We ran r2SCAN on C40 tantalum disilicide(0001) (11.0 Å thick layer) and found that its DOS within ~0.2 eV of E_F is 0.684 states/eV per atom.